Calculations on monoclinic CuAuCs₂Se₂ (space group C2/m) with DFT-PBEsol yield an isotropic shear modulus μ (Hill approximation) of 6.02 GPa, a modulus of elasticity (Hill average) of 16.01 GPa, an isotropic Poisson ratio (VRH) of 0.330, a longitudinal sound speed in the polycrystalline material of 2.146 km/s and a polycrystalline shear wave velocity of 1.082 km/s.